Computed values

Task: estimate the rev-vdW-DF2 result for solid Sc(thd)3 (molecular crystal, space group C2/c, 4 formula units per primitive cell, an ordered model of a disordered crystal).
Answer: mean bond length ⟨d(Sc–O)⟩ 2.095 angstrom, shortest intermolecular d(H···H) 2.13 angstrom, shortest C···H contact between neighbouring molecules 2.77 angstrom, shortest intermolecular d(C···C) 3.41 angstrom and shortest Sc···C contact between neighbouring molecules 4.18 angstrom